Computed values

Within DFT (r2SCAN), BaLaAl [Imm2] is found to have a magnetic moment per atom of 0.0 μB/atom.
Within DFT (r2SCAN), AgCaO$_{8}$W$_{2}$ [P-1, #2] is found to have a magnetic moment per atom of 0.0 μB/atom.
MnS$_{4}$Ti [P2/m, #10] was studied in r²SCAN+rVV10, where its magnetic moment per atom equals 0.0 μB/atom.
Within DFT (r2SCAN), P$_{4}$V$_{5}$ [I4/m, #87] is found to have a magnetic moment per atom of 0.0 μB/atom.
Within DFT (r2SCAN), As$_{4}$Mn$_{2}$V [C2/m, #12] is found to have a magnetic moment per atom of 0.0 μB/atom.
Within DFT (r2SCAN), ScTiCoRu [P4mm] is found to have a magnetic moment per atom of 0.0 μB/atom.
MgNaO$_{8}$S$_{2}$ [P-3m1, #164] was studied in DFT (r2SCAN), where its magnetic moment per atom equals 0.1 μB/atom.
Within DFT (r2SCAN), Mn4Ni15Ga [P4/mmm] is found to have a magnetic moment per atom of 1.2 μB/atom.
Within DFT (r2SCAN), Y12Ni5Sn [Immm] is found to have a magnetic moment per atom of 0.0 μB/atom.
H$_{2}$Pa$_{2}$S$_{2}$Se [R-3m, #166] was studied in r²SCAN+rVV10, where its magnetic moment per atom equals 0.3 μB/atom.
Within DFT (r2SCAN), Ti6VIr5 [Cmmm] is found to have a magnetic moment per atom of 0.0 μB/atom.
Within DFT (r2SCAN), K$_{4}$O$_{12}$PaPu$_{3}$ [I4/mmm, #139] is found to have a magnetic moment per atom of 0.1 μB/atom.
Fe$_{4}$Ge$_{6}$Mg [I-42m, #121] was studied in DFT (r2SCAN), where its magnetic moment per atom equals 0.0 μB/atom.
C$_{2}$H$_{4}$CuN$_{8}$O$_{2}$ [P-1, #2] was studied in r²SCAN+rVV10, where its magnetic moment per atom equals 0.1 μB/atom.
O$_{7}$Ti$_{6}$ [P-1, #2] was studied in r²SCAN+U, where its magnetic moment per atom equals 0.0 μB/atom.
Ba$_{2}$Co$_{2}$O$_{6}$Pa [R-3m, #166] was studied in r²SCAN+U, where its magnetic moment per atom equals 0.0 μB/atom.